First-principles data

Hf vacancy in freestanding monolayer 1T-HfS2 / r2SCAN+rVV10 (remark: the same atoms are lower as another defect; one charge is never the lowest in HSE06 (negative U); such values missed their lab check) / (2+/+) level relative to the valence band maximum: -0.04 eV / (2+/+) level's depth below the conduction band minimum: 1.67 eV / (+2/+1) charge transition level relative to the vacuum level: -6.75 eV
ordered Hf0.5Zr0.5O2 (Pc, monoclinic), Si-on-Hf substitution next to interstitial H, chemically ordered alloy, most stable configuration at every charge state / DD-r2SCAN (remark: not checked against measurements) / (+/-) level relative to the valence band maximum: 3.99 eV / pressure derivative of the (+1/-1) level position above the valence-band maximum: 28 meV/GPa / pressure derivative of the (+1/-1) level depth below the conduction-band minimum: -15 meV/GPa